Calculated properties

Calculations on a scandium substitutional on gallium in zinc-blende GaSb (charge 0) with DFT-r2SCAN yield a 4-atom average of the Sb net atomic charge (Bader) at 2.8 Å from the defect center of -0.65 e, a 11-atom average of the Ga net atomic charge (Bader) at 4.4 Å from the defect center of 0.32 e and a Bader effective charge of an individual Sb atom at a distance of 5.1 Å from the defect center of -0.31 e. Calculations on randomly placed Cl atoms on Al sites in CuAl2 [I4/mcm] (2.9 per 100 lattice sites, or 4% of the Al sites) with DFT-PBEsol (remark: many defects may have changed form on relaxing) yield a density of 4.43 g/cm^3 and a (V − V_perfect)/V_perfect at equal number of lattice sites (uncertainty ≥ 0.5 pp) of 2.0 %. With optB88-vdW//rev-vdW-DF2, we obtain for the reaction Ni(CH2CHCH2)* → Ni* + CH2CHCH2* on Al-terminated NiAl(100) (remark: this method puts whole depositions too far uphill) a surface reaction energy ΔE, each adsorbate in its own cell of -0.21 eV. With DD-r2SCAN, we obtain for an iridium substitutional on gallium in β-Ga2O3 (on the Ga site with 6 O neighbours at a mean 2.00 Å, net spin 1 μB at charge +1 and 0 μB at charge 0) (remark: such values missed their lab check) a relaxation energy in charge state +1, from the equilibrium geometry of charge state 0 of 0.82 eV, a Huang-Rhys parameter for charge state +1, from the relaxed geometry of charge state 0 of 14, an effective vibrational energy ħΩ of the charge +1 state along the +1/0 configuration coordinate of 53 meV, a relaxation energy in charge state 0, from the equilibrium geometry of charge state +1 of 0.84 eV, a Huang-Rhys parameter for charge state 0, from the relaxed geometry of charge state +1 of 14 and an effective vibrational energy ħΩ of the charge 0 state along the +1/0 configuration coordinate of 52 meV. Calculations on a Zn atom (neighbours O at 1.87, 1.92, 2.11 and 2.17 Å; nearest metal Zn at 3.07 Å; 2.75 Å from the defect) at interstitial H (charge +1; as a hydroxyl; nearest metals Zn at 2.3 Å, Zn at 2.4 Å, Zn at 2.8 Å, Zn at 2.8 Å and Zn at 2.8 Å) in amorphous In-Zn oxide (In:Zn = 1:5) with LAK ΔSCF on r2SCAN geometries (remark: not checked against measurements; a learned potential made the glass; without the cell's charged background, about 0.2 eV higher per unit of positive charge) yield a Zn 2p XPS binding energy shift vs. the mean over Zn atoms in the defect-free film of 0.52 eV. Calculations on a cluster of 2 manganese atoms on an octahedrally coordinated (1T) HfS2 monolayer (lowest heaped or upright form) with r2SCAN+rVV10 yield a d_min(Mn-Mn) in the cluster of 2.59 angstrom, a nearest-neighbor distance to a surface S atom of 2.30 angstrom, a qB(cluster) of 1.11 e, a Σm_Hirshfeld over the cluster atoms (spin only) of 1.1 μB and an adhesion energy of the cluster to the support, without cluster relaxation energy (positive = attractive) of 2.89 eV. With harmonic transition-state theory on RPBE//rev-vdW-DF2, we obtain for the reaction Rh(EtCp)(chd)* → Rh(EtCp)* + chd* on Rh(211) precovered with 7.9 O per nm² (1.78 nm² cell, chd: 1,3-cyclohexadiene) (remark: the layer rearranges into a higher form than its reference, and a lower one may exist; an adsorbate's ring lies on the surface, and has nearly left its metal; may be too fast, as any rise to the separated fragments isn't counted; the reactant is unbound in this method, so this means little) a log10(kf/s⁻¹) at 200 °C of 12.1, a log10(kf/s⁻¹) at 300 °C of 12.3 and a log10(kf/s⁻¹) at 400 °C of 12.4. Calculations on a Ga atom (with a share of the trapped electrons; neighbours O at 1.80, 1.92 and 2.10 Å; nearest metal Ga at 2.45 Å; 1.82 Å from the defect) at an O vacancy holding one H (charge -1; as H on metal; the missing O was bonded to 1 In and 2 Ga; nearest metals Ga at 1.3 Å, Ga at 1.8 Å, In at 2.4 Å, Ga at 3.1 Å and Ga at 3.6 Å) in amorphous In-Ga oxide (In:Ga = 1:5) with HSE06 on r2SCAN geometries (remark: such values missed their lab check; a learned potential made the glass; the structure isn't a minimum in HSE06; it may ionize in a larger cell; metals trap two of the electrons, and in HSE06 such forms are almost never as stable as charge +1) yield a quadrupole interaction constant C_Q of the ⁷¹Ga nucleus of -43.9 MHz and a quadrupolar asymmetry parameter ηQ of 0.60. Calculations on a Zn atom (bonded to 4 O; 2.49 Å from the defect) at interstitial H (charge -1; as a hydroxyl; nearest metals Zn at 2.5 Å, Zn at 2.5 Å, Ga at 2.6 Å, Ga at 2.6 Å and Ga at 2.9 Å) in amorphous phase of In-Ga-Zn-O with 1:2:1 cation stoichiometry with HSE06 on r2SCAN geometries (remark: such values missed their lab check; a learned potential made the glass; metals trap two of the electrons, and in HSE06 such forms are almost never as stable as charge +1; includes a lasting rearrangement of the glass; the sign means little, as η is near 1) yield a zinc-67 quadrupolar coupling C_Q of 10.8 MHz. Calculations on one impact of a neutral 25 eV Ar atom on bare a-Al2O3 (incident along the normal, aimed at a point 0.1 Å from the middle of the widest gap between the top atoms, on a line that passes 0.60 Å from O 1.6 Å below the top and 1.78 Å from Al 1.7 Å below the top, slab at 0 K) with r2SCAN molecular dynamics (remark: one trajectory, not a mean; a learned potential made the glass) yield a max. Ar depth relative to the highest host atom (positive below, negative above) of 1.70 angstrom, a minimum projectile–Al separation during the impact of 2.12 angstrom and a minimum projectile–O separation during the impact of 1.69 angstrom. Calculations on a complex of a magnesium substitutional on boron and a magnesium substitutional on boron in h-BN [P6_3/mmc] (at the measured lattice, charge -1, spin 1/2, about C1 symmetry, nucleus: B with 3 N at 1.38 to 1.46 Å, 1.38 Å from the atom with the most spin) with DD-PBE0 on HSE06 geometries (remark: this charge is never the stable one) yield an a_iso(¹¹B) of -28.2 MHz, an A_dip(¹¹B) (A∥ = A_iso + 2A_dip) of 5.03 MHz, a ¹¹B nuclear quadrupole coupling eQV_zz/h of 3.63 MHz and a Voronoi spin population of the atom of -0.005 electrons. Calculations on the elementary step HCN* → CN* + H* at the Al/Ru-terminated (110) surface of RuAl with optB88-vdW//rev-vdW-DF2 (remark: not checked against measurements) yield a surface reaction energy ΔE, each adsorbate in its own cell of 0.17 eV.